{"compound": "IrO2", "space_group": "P42/mnm", "system": "Ag migration by the vacancy mechanism, on Ir's site, paired with a vacancy of Ir", "method": "r2SCAN", "remark": "a structure wasn't relaxed in its final electronic state", "Q_Bader(Ag), lowest-energy state [e]": 1.22, "Ag magnetic moment in the lowest-energy configuration [Bohr magnetons]": 0, "ground-state relaxation volume [Å3]": 0.9, "minimum Ag-O distance in the ground state [Å]": 2.01}